SrAu2 (P6/mmm, #191), biaxially strained by -1% in the (0001) plane by PET-OMAD-S (machine-learned potential) => lowest optical phonon at the zone centre (negative if imaginary) 58.48 cm⁻¹
In2GaAs3 (Imm2, #44), biaxially strained by +1% in the (001) plane by PBE => lowest optical phonon at the zone centre (negative if imaginary) 53.30 cm⁻¹
In2Al4PAs5 (Cm, #8) by MACE-MPA-0 (machine-learned potential) => lowest optical phonon at the zone centre (negative if imaginary) 52.71 cm⁻¹
ordered Hg0.5Zn0.5S0.5Te0.5 (P-4m2, #115) by PBE => lowest optical phonon at the zone centre (negative if imaginary) 14.02 cm⁻¹